Calculated properties

Within ωB97X-D3(BJ), gaseous InMe2Cl⁺ (doublet, cation of: chlorodimethylindium) is found to have a stockholder (Hirshfeld) charge on In of 0.82 e, a minimum Hirshfeld partial charge on any one CH3 ligand of 0.06 e, a maximum Hirshfeld charge on a single methyl ligand of 0.24 e, a stockholder (Hirshfeld) charge on Cl of -0.12 e, a Hirshfeld spin density on In of 0.13 and a lowest net spin N$_{α}$ − N$_{β}$ on one Me ligand (Hirshfeld partitioning) of 0.09. Within CCSD(T)//PBE0-D3(BJ), the gas-phase reaction CH3CH2OH → CH2OH + CH3 (remark: not checked against measurements) is found to have a ΔH$_{r}$(T = 298 K) of 361.1 kJ/mol. an O vacancy near the interface of HfSiO4 on Si(001) (0.4 Å into the amorphous HfSiO4 from interface 1, the upper (001) face of Si against HfSiO4, at a site bonded to 1 Hf + 1 Si) was studied in TASK (remark: one site in one model; shallow levels aren't counted), where its thermodynamically stable charge state across the entire band gap of Si equals 0.00 e. Within RPBE//rev-vdW-DF2, an adlayer of acac on Si-terminated NiSi2(111) (1.15 nm² cell, acac: acetylacetonate) (remark: not checked against measurements) is found to have a ΔE$_{f}$ per adsorbate at θ = 0.9 nm⁻² (ref. CH$_{4}$(g), H$_{2}$O(g), H$_{2}$(g)) of 5.88 eV, a ΔE$_{f}$ per adsorbate at θ = 1.7 nm⁻² (ref. CH$_{4}$(g), H$_{2}$O(g), H$_{2}$(g)) of 5.98 eV, a ΔE$_{f}$ per adsorbate at θ = 2.6 nm⁻² (ref. CH$_{4}$(g), H$_{2}$O(g), H$_{2}$(g)) of 6.33 eV, a ΔE$_{f}$ per adsorbate at θ = 3.5 nm⁻² (ref. CH$_{4}$(g), H$_{2}$O(g), H$_{2}$(g)) of 6.40 eV, a ΔE$_{f}$ per adsorbate at θ = 4.3 nm⁻² (ref. CH$_{4}$(g), H$_{2}$O(g), H$_{2}$(g)) of 6.56 eV and a ΔE$_{f}$ per adsorbate at θ = 5.2 nm⁻² (ref. CH$_{4}$(g), H$_{2}$O(g), H$_{2}$(g)) of 6.88 eV. An O atom (bonded to 1 In and 2 Ga; 3.95 Å from the defect) at an O vacancy holding two H (charge +2; as one H on metal and a hydroxyl; the missing O was bonded to 2 In and 1 Zn; nearest metals In at 2.0 Å, Zn at 2.5 Å, Zn at 2.8 Å, Zn at 3.7 Å and Ga at 4.0 Å) in low-density non-crystalline InGaZnO$_{4}$ (mass density 4.75 g/cm³) was studied in LAK on r2SCAN geometries (remark: such values missed their lab check; a learned potential made the glass; includes a lasting rearrangement of the glass), where its nuclear quadrupole coupling constant C_Q of ¹⁷O equals 4.94 MHz. Within r2SCAN with HSE06 band edges, As at an interstitial site (As$_{\mathrm{i}}$) in HfZrO$_{4}$ (Cmmm) (remark: a lower state may be missing; the guest may have taken a host atom's site; an unsure finite-size correction; the host's gap may be too narrow) is found to have an ε(+3/+5) − E$_{v}$ of 2.06 eV and an E$_{c}$ − ε(+3/+5) of 3.24 eV. Tetrakis(dimethylamido)hafnium adsorbed on a full inhibitor layer of acetic acid (bound by AcOH → C2H3O2* + ½ H2; 6.7 per nm²) on clean Cu(111) (at a gas pressure of 10 Pa, in a 1.48 nm² simulation cell) was studied in transition-state theory on optB88-vdW//r2SCAN+rVV10 (remark: not checked against measurements; with estimated vibrations), where its lg θ$_{eq}$ for molecular adsorption at 250 °C, with no reactions considered equals -8.8. Within r2SCAN-D4//ωB97X-D3(BJ), In–OAc bond cleavage in gas-phase In(OAc) (remark: not checked against measurements) is found to have a 0 K bond dissociation energy of 4.09 eV. Within HSE06 (partly with r2SCAN force constants) + T-matrix and Boltzmann transport, F substituting for N (FN) in zinc-blende BN (charge state +1, 1 unpaired electron, free-carrier scattering neglected, defect concentration 1 × 10²⁰ cm⁻³) (remark: the same calculation in r2SCAN missed its lab check on dopants that give free carriers; leaves out scattering by the defect's spin or reorientation; from a small supercell, whose images affect the defect strongly; rough, as an atom is too loosely held to be harmonic; rough, as its distortion may be an artifact of one k-point) is found to have a LTC at 300 K with the defect modelled solely by its mass difference ΔM of 849 W/mK. Within HSE06 on r2SCAN+rVV10 geometries, polar orthorhombic (Pca21) ZrO$_{2}$ with Cd on 9.38% of the cation sites and compensating vacancies on 4.69% of the O sites (cell relaxed to zero stress, single Zr$_{29}$Cd$_{3}$O$_{61}$ SQS, all units switched together via the tetragonal structure) (remark: not checked against measurements; the polar phase is strongly distorted; the tetragonal structure is distorted; the reversed state isn't stable) is found to have a barrier to reach the tetragonal phase of 4.6 meV per formula unit. Within HSE, an O vacancy near the interface of monoclinic HfO$_{2}$(001) on amorphous SiO$_{2}$ (a-SiO$_{2}$ side, 3.5 Å from interface 2, site with 2 Si nearest neighbors) (remark: one site in one model; shallow levels aren't counted; includes a wider rearrangement of the stack) is found to have a most stable charge state for E$_{F}$ at the valence band maximum of monoclinic HfO$_{2}$ of 2 e and a stable q for E$_{F}$ = CBM of monoclinic HfO$_{2}$ of 0.00 e. Within r2SCAN+rVV10, Co single atom + V_S(top) in free-standing 1T-ZrS$_{2}$ monolayer (remark: not checked against measurements; assumes that the spin changes freely) is found to have a top-to-bottom penetration barrier (E$_{b}$) from the as-landed adsorbed state of 1.35 eV and a penetration barrier from below, relative to the landing site of 2.20 eV.